First-principles data

Compound & Space group & Method & Formation energy from the elements [eV/atom] \\
\hline
trigonal LaNa3P2 & P-3m1 & DFT-r2SCAN & -0.9 \\
tetragonal MgRh2Te & P4/mmm & DFT-r2SCAN & -0.4 \\
SrPd2Sn3 & C2/m & DFT-r2SCAN & -0.6 \\
Pd9Pt2Ag & P4/mmm & DFT-r2SCAN & 0.0 \\
rhombohedral FIN2Sr4 & R-3m & DFT-r2SCAN & -1.7 \\
YRh3Si2 & Imma & DFT-r2SCAN & -1.1 \\
trigonal Cl6CsMnRu & P312 & r2SCAN+U+rVV10 & -1.4 \\
orthorhombic InIr2Mg3 & Cmmm & DFT-r2SCAN & -0.3 \\